Calculated properties

Compound	Space group	Theory	d_max from Be to its first coordination shell [angstrom]
BeBr2	Ibam	PBE+D3(BJ)	2.189